First-principles data

formula, symmetry, case, theory, remark, result, measured
Mg3IrGa3Ge2, P31m, "Sb substituting for Ge, 1 in 6", DFT-r2SCAN, -, lattice constant a 6.869 Å; lattice constant c 3.943 Å; mean distance from the doped site to its 9 nearest neighbours 2.920 Å; change in volume per atom 2.565 %, -
CaV2O5, Pmmn, "N substituting for O (next to 1 V), 1 in 20", DFT-HSE06, not the ground state, computed widest gap near the Fermi level 2.910 eV; computed gap between filled and empty levels 2.910 eV; net spin moment of the cell 7 μB; largest spin moment on one atom 0.777 μB, -
Ti5Ni3, P4/mmm, "(110) facet, t_film = 8.4 Å", DFT-HSE06, doubtful: it includes the strain energy of another functional's geometry, surface energy 1.9 J/m², -
KH, Fm-3m, -, DFT-r2SCAN, -, lattice constant a 5.654 Å, a = 5.7 Å (B1)
Te, Pm-3m, "(001) facet, t_film = 9.5 Å", MS2, doubtful, density of states within about 0.2 eV of the Fermi level 0.689 states/eV per atom, -
CoPd5, Cmmm, "(100) facet, t_film = 7.6 Å", DFT-r2SCAN, -, surface energy 1.7 J/m², -
InSbSTe2, Pm, "sheet, 1 layer", rVV10, -, hole mass (harmonic mean over directions) 0.388 m_e, -
Rb2TeSe2, Cmc2_1, "(110) facet, t_film = 19.0 Å", DFT-PBEsol, -, ionization potential 4.0 eV, -
MgZrZn2, P4/mmm, "(110) facet, t_film = 10.9 Å", DFT-PBEsol, -, work function 3.9 eV, -
InGa2BAs4, Cm, "(010) facet, t_film = 5.9 Å", mBEEF, -, ionization potential 5.4 eV, -
FeCo4NiPd2, Cm, -, DFT-PBEsol, -, net magnetic moment 1.4 μB per atom, -
AgNiTe2, R-3m, -, DFT-r2SCAN, -, lattice constant a 3.815 Å; lattice constant c 20.67 Å, -